At the HSE06 level, Hf2TiRh3Ni2B (No. 38) shows a cell volume per atom of 13.6 Å3/atom.
At the PBEsol level, PdSn4 (No. 68) shows a DOS within ~0.2 eV of EF of 0.331 states/eV per atom.
According to HSE06, VPd2Au (No. 123) has a DOS within ~0.2 eV of EF of 0.698 states/eV per atom, a ⟨vF⟩ of 4.687 10⁵ m/s, a Hill-averaged shear modulus GH of 45.44 GPa, a Young's modulus (Voigt–Reuss–Hill average) of 125.6 GPa, a second-order elastic constant C11 of 272.1 GPa and a second-order elastic constant C12 of 134.1 GPa.
At the TM level, HfZr3SSe7 (P3m1) shows a theoretical minimum direct energy gap of 1.024 eV.
According to PBEsol, magnesium selenide (MgSe) (No. 160) (remark: without LO-TO splitting) has a top zone-centre optical mode of 308 cm-1.
At the r2SCAN+D3(BJ) level, SOI2 (No. 11) (remark: without LO-TO splitting) shows a top zone-centre optical mode of 1188 cm-1.
According to CHGNet 0.3.0 (machine-learned potential), W8Hg (No. 139) has a cell volume per atom of 16.5 Å3/atom.
At the HISS level, Ba2IrZnN (No. 123) shows a cell volume per atom of 25.3 Å3/atom.
At the r2SCAN level, MgPb2SSe2 (No. 164) shows a formation energy per atom of -0.91 eV atom⁻¹.
At the PBEsol level, CsRb2InBr3Cl (No. 6) (biaxially strained by +0.8% in the (001) plane) shows a theoretical minimum direct energy gap of 3.219 eV.
According to SOGGA11, MgLa2HfO6 (No. 148) has a harmonic average of the effective mass of holes over crystal directions of 1.171 m_0.
At the MACE-MPA-0 (machine-learned potential) level, MgCd2Zn3Te6 (No. 156) shows a cell volume per atom of 32.9 Å3/atom.
At the PET-OMat-S+D3(BJ) (machine-learned potential) level, Ag2CdO4 (No. 88) (remark: without LO-TO splitting) shows a top zone-centre optical mode of 594 cm-1.
According to PBEsol, ordered CdSe0.5S0.5 (No. 156) (m/n superlattice, m = 2, n = 2) has a cell volume per atom of 26.4 Å3/atom.
According to B1WC, Mg2CdZnO4 (No. 156) has a theoretical electronic band gap of 2.27 eV.
At the HSE06 level, MgCd2ZnSO3 (No. 6) (remark: without LO-TO splitting) shows a top zone-centre optical mode of 530 cm-1.
At the HSE06 level, HfRu2P2 (No. 139) shows a cell volume per atom of 14.3 Å3/atom.
At the PBEsol level, SrIrGe2 (R-3m) shows an elastic-constant Debye temperature TD of 240.7 K.
According to PBEsol, Cd3Hg3S2Se4 (No. 164) (lattice fixed to that of Cd3Sn3S2Se4) has a DOS within ~0.4 eV of EF of 0.384 states/eV per atom.
Experimentally, unstrained AlN (zinc blende, F-43m) has a band gap of 5.34 eV (indirect). At the DD-r2SCANH level, aluminum nitride (AlN) (No. 216) (strained +3.38% in shear between [110] and [001]) shows a theoretical electronic band gap of 5.30 eV.
According to PET-OMat-S (machine-learned potential), Pt7Sb (No. 225) (remark: without LO-TO splitting) has a top zone-centre optical mode of 175 cm-1.
According to HISS, CuTe2S (Cm) has a cell volume per atom of 25.0 Å3/atom.
At the OFR2 level, Na2Bi2O2SSe (No. 99) shows a theoretical electronic band gap of 1.06 eV.
At the PBEsol level, ErFe2Si2 (No. 139) ((001) biaxial strain, ε∥ = +2%, ε⊥ = 0) shows a magnetization M of 0.64 μB per atom.